Crystal, Space group, System, Theory, Result
Ba2O6TiZr, Fm-3m, -1.6% (110) biaxial strain, LDA+U+SOC, E_strained − E_unstrained 8.085 meV/atom; average in-plane stress (tensile positive) -6.288 GPa
Al2BiLaO6, I-42m, +1.5% axial strain along [100] at fixed cross-section, DFT (r2SCAN), E_strained − E_unstrained 2.530 meV/atom; applied uniaxial stress (σ > 0 for tension) 5.344 GPa
VOCl, -, "sheet, +1% biaxial strain in its plane", SevenNet-l3i5 (machine-learned potential), E_strained − E_unstrained 1.690 meV/atom; mean in-plane 2D stress (positive = tensile) 1.236 N/m
Pb3SnTe4, P4/mmm, +2.4% (001) biaxial strain, PET-OMAD-S (machine-learned potential), E_strained − E_unstrained 12.72 meV/atom; average in-plane stress (tensile positive) 2.411 GPa
FeMnO8Ti4, F-43m, -2% (001) biaxial strain, SevenNet-0 (machine-learned potential), E_strained − E_unstrained 3.040 meV/atom; average in-plane stress (tensile positive) -2.248 GPa
RhSn, P213, under uniaxial strain of +0.5% in the [110] direction, DFT (LDA), E_strained − E_unstrained 0.204 meV/atom; applied uniaxial stress (σ > 0 for tension) 0.855 GPa
WMoO6, Pm, -1.2% uniaxial strain along [010], rVV10, E_strained − E_unstrained 1.354 meV/atom; applied uniaxial stress (σ > 0 for tension) -2.732 GPa
In4PSb3, Cm, +0.8% (010) biaxial strain, PET-OMAD-S+D3(BJ) (machine-learned potential), E_strained − E_unstrained 1.040 meV/atom; average in-plane stress (tensile positive) 0.696 GPa
inverse perovskite InNTi3, -, +2.25% axial strain along [110] at fixed cross-section, vdW-DF-cx, E_strained − E_unstrained 4.038 meV/atom; applied uniaxial stress (σ > 0 for tension) 4.080 GPa
AlGaP2Pt10, Pmmm, under uniaxial strain of -1.5% in the [100] direction, SevenNet-0 (machine-learned potential), E_strained − E_unstrained 0.760 meV/atom; applied uniaxial stress (σ > 0 for tension) -1.067 GPa
MgO6Zn5, P3m1, under uniaxial strain of +1.5% in the [1-100] direction, rigid-ion Morse (force field), E_strained − E_unstrained 0.819 meV/atom; applied uniaxial stress (σ > 0 for tension) 1.518 GPa
Ta2NbN3, P-6, -1% biaxial strain in the (10-10) plane, DFT-PBEsol, E_strained − E_unstrained 4.650 meV/atom; average in-plane stress (tensile positive) -6.508 GPa